DFT results

When randomly placed B atoms on Si sites in TiSi2 (Fddd) (6.2 per 100 lattice sites, or 9% of the Si sites) is calculated with DFT (PBEsol), the root-mean-square displacement of the atoms from their lattice sites is 0.15 Å and the largest principal strain against the perfect crystal at equal volume (in any cell, uncertain by up to 2 points) is 0.4 %.